Formula & Symmetry & System & Theory & Remark & Surface energy [J/m2] \\
\hline
Ta16CuGa7C4 & R3m & (0001) surface & r2SCAN & - & 2.29 \\
copper silicide Cu$_{3}$Si$_{2}$ & R$\bar{3}$m & (01$\bar{1}$2) surface plane & r2SCAN & - & 0.96 \\
Pb2ZrTiO6 & R3m & (01-15) surface & r2SCAN & - & 1.07 \\
potassium bismuth telluride KBiTe$_{2}$ & R$\bar{3}$m & (21$\bar{3}$4) surface plane & r2SCAN+rVV10 & - & 0.38 \\
lithium zirconium nitride Li$_{2}$Zr$_{3}$N$_{4}$ & R$\bar{3}$m & (10$\bar{1}$1) surface plane & r2SCAN & - & 1.20 \\
Sc$_{2}$YP$_{2}$S & Immm & (150) surface plane & PBEsol & - & 1.02 \\
intermetallic VCr$_{2}$MnAl & R3m & (10$\bar{1}$1) surface plane & r2SCAN & may be polar & 2.43 \\
Y$_{3}$CNS & P3m1 & (01$\bar{1}$2) surface plane & r2SCAN & - & 0.94 \\
intermetallic CaYZn$_{4}$ & Immm & (011) surface plane & r2SCAN & perhaps lowered by a distortion & 0.91 \\
nickel vanadium oxide NiV$_{2}$O$_{6}$ & P2$_{1}$/c & (010) surface plane & r2SCAN+U & - & 0.75 \\
Cs$_{3}$SbTe$_{4}$ & Pnma & (111) surface plane & r2SCAN+rVV10 & - & 0.23 \\
strontium gallium germanide Sr$_{4}$Ga$_{8}$Ge$_{15}$ & R3 & (10$\bar{1}$1) surface plane & r2SCAN+rVV10 & may be polar & 0.95 \\